DFT results

1. hydrogenated amorphous silicon carbide (a-SiC:H, 42 at.% H, Si40C44H60 cell), reaction Si-H + H2S → Si-SH + H2 of one molecule with one Si-H bond, one representative 1.49 Å bond, attacked Si coordinated by 2 H and 2 C, leaving H by 1 Si: transition-state theory on r²SCAN+rVV10 (remark: not checked against measurements; the glass is a bond-switching model; no tunnelling or back reaction) common logarithm of the preexponential factor A in s⁻¹ (T = 25 °C, zero-point contribution included) 14.0, intrinsic rate constant at 400 °C with the molecule in place at the bond (log10 of the value in s⁻¹) -2.7, common logarithm of the rate per bond in s⁻¹ at sorption equilibrium with 1 bar of gas at 400 °C -13.2, common logarithm of the preexponential factor A in s⁻¹ (T = 400 °C, zero-point contribution included) 13.0, intrinsic rate constant at 900 °C with the molecule in place at the bond (log10 of the value in s⁻¹) 3.7, common logarithm of the rate per bond in s⁻¹ at sorption equilibrium with 1 bar of gas at 900 °C -5.4
2. densified form of amorphous SiO2, reaction Si-O + NH3 → Si-NH2 + H-O of one molecule with one Si-O bond, one scissile bond of 1.65 Å selected for a low-lying transition state, with 4 O around the target Si and 2 Si around the leaving O, whose other bond is at 123° to it: transition-state theory on r²SCAN+rVV10 (remark: not checked against measurements; the glass is a bond-switching model; no tunnelling or back reaction) common logarithm of the preexponential factor A in s⁻¹ (T = 25 °C, zero-point contribution included) 14.6, intrinsic rate constant at 400 °C with the molecule in place at the bond (log10 of the value in s⁻¹) 7.3, common logarithm of the rate per bond in s⁻¹ at sorption equilibrium with 1 bar of gas at 400 °C 2.7, common logarithm of the preexponential factor A in s⁻¹ (T = 400 °C, zero-point contribution included) 13.8, intrinsic rate constant at 900 °C with the molecule in place at the bond (log10 of the value in s⁻¹) 9.8, common logarithm of the rate per bond in s⁻¹ at sorption equilibrium with 1 bar of gas at 900 °C 3.7
3. GeS2 in the amorphous state, reaction Ge-S + H2 → Ge-H + H-S of one molecule with one Ge-S bond, attack at the Ge of one GeS3 unit, 2.14 Å bond picked for low final-state energy, leaving S shared by 2 Ge with a bridging angle of 104°: transition-state theory on r²SCAN+rVV10 (remark: not checked against measurements; a learned potential made the glass; the attacked bond doesn't fully break; no tunnelling or back reaction) common logarithm of the preexponential factor A in s⁻¹ (T = 25 °C, zero-point contribution included) 9.7, intrinsic rate constant at 400 °C with the molecule in place at the bond (log10 of the value in s⁻¹) -0.1, common logarithm of the rate per bond in s⁻¹ at sorption equilibrium with 1 bar of gas at 400 °C -1.9, common logarithm of the preexponential factor A in s⁻¹ (T = 400 °C, zero-point contribution included) 9.2, intrinsic rate constant at 900 °C with the molecule in place at the bond (log10 of the value in s⁻¹) 3.6, common logarithm of the rate per bond in s⁻¹ at sorption equilibrium with 1 bar of gas at 900 °C 1.8
4. HfSiO4 in the amorphous state, reaction Hf-O + H2S → Hf-SH + H-O of one molecule with one Hf-O bond, one typical bond, r = 2.02 Å, θ(Hf–O–Hf) = 113°/147° to it, nearest neighbors of attacked Hf: 6 O, of leaving O: 3 Hf: transition-state theory on r²SCAN+rVV10 (remark: not checked against measurements; a learned potential made the glass; other bonds change too; includes the molecule's move from another atom, where it may react more easily; the attacked bond doesn't fully break; no tunnelling or back reaction) common logarithm of the preexponential factor A in s⁻¹ (T = 25 °C, zero-point contribution included) 13.9, common logarithm of the preexponential factor A in s⁻¹ (T = 400 °C, zero-point contribution included) 13.4, common logarithm of the preexponential factor A in s⁻¹ (T = 900 °C, zero-point contribution included) 13.2
5. In2O3 in the amorphous state, reaction In-O + H2 → In-H + H-O of one molecule with one In-O bond, one representative bond of length 2.24 Å between the attacked In (bound to 6 O) and the departing O (bound to 4 In, at 97°, 99° and 111° to the bond): transition-state theory on r²SCAN+rVV10 (remark: not checked against measurements; a learned potential made the glass; reducing the cations instead may be far more favourable; no tunnelling or back reaction) common logarithm of the preexponential factor A in s⁻¹ (T = 25 °C, zero-point contribution included) 13.5, common logarithm of the preexponential factor A in s⁻¹ (T = 400 °C, zero-point contribution included) 13.2, common logarithm of the preexponential factor A in s⁻¹ (T = 900 °C, zero-point contribution included) 13.1
6. amorphous Si-O-C network in which 9% of the atoms are C and none are H (model stoichiometry Si42C10O64), reaction Si-C + CH3OH → Si-OCH3 + H-C of one molecule with one Si-C bond, one typical bond, r(Si–C) = 1.92 Å, CN(attacked Si) = 2 O + 2 C, CN(leaving C) = 4 Si, θ at C = 100°, 110°, 113° relative to the bond: transition-state theory on r²SCAN+rVV10 (remark: not checked against measurements; the glass is a bond-switching model; no tunnelling or back reaction) common logarithm of the preexponential factor A in s⁻¹ (T = 900 °C, zero-point contribution included) 11.5
7. amorphous SiOCN with 11% H (modelled as Si40O40N18C10H14), reaction Si-O + HBr → Si-Br + H-O of one molecule with one Si-O bond, at one 1.67 Å bond picked for a low product, with the attacked Si bonded to 3 O and 1 C, and the leaving O to 2 Si at an angle of 153° to the bond: transition-state theory on r²SCAN+rVV10 (remark: not checked against measurements; the glass is a bond-switching model; rough, as the saddle's unstable mode wasn't resolved; no tunnelling or back reaction) common logarithm of the preexponential factor A in s⁻¹ (T = 900 °C, zero-point contribution included) 11.7
8. phosphosilicate glass (P/Si molar ratio 0.125, simulated as Si32P4O74), reaction P=O + HCl → P(Cl)-OH of one molecule with one P=O bond, a 1.45-Å double bond chosen so that both the transition state and the product are low in energy, with 4 O on the attacked P and 1 P on the double-bonded O: transition-state theory on r²SCAN+rVV10 (remark: not checked against measurements; the glass is a bond-switching model; rough, as the saddle's unstable mode wasn't resolved; a higher saddle may lie on the way; no tunnelling or back reaction) common logarithm of the preexponential factor A in s⁻¹ (T = 25 °C, zero-point contribution included) 11.9, intrinsic rate constant at 400 °C with the molecule in place at the bond (log10 of the value in s⁻¹) 12.1, common logarithm of the rate per bond in s⁻¹ at sorption equilibrium with 1 bar of gas at 400 °C -2.6, common logarithm of the preexponential factor A in s⁻¹ (T = 400 °C, zero-point contribution included) 12.4, intrinsic rate constant at 900 °C with the molecule in place at the bond (log10 of the value in s⁻¹) 12.4, common logarithm of the rate per bond in s⁻¹ at sorption equilibrium with 1 bar of gas at 900 °C 0.6
9. La2Si2O7 in the amorphous state, reaction La-O + CH3OH → La-OCH3 + H-O of one molecule with one La-O bond, one La–O bond (2.36 Å, chosen for a low saddle-point energy), La under attack 6-fold coordinated by O, leaving O shared by 1 Si and 2 La at 101° and 165° to the bond: transition-state theory on r²SCAN+rVV10 (remark: not checked against measurements; a learned potential made the glass; other bonds change too; no tunnelling or back reaction) common logarithm of the preexponential factor A in s⁻¹ (T = 25 °C, zero-point contribution included) 13.4, common logarithm of the preexponential factor A in s⁻¹ (T = 400 °C, zero-point contribution included) 12.8, common logarithm of the preexponential factor A in s⁻¹ (T = 900 °C, zero-point contribution included) 12.7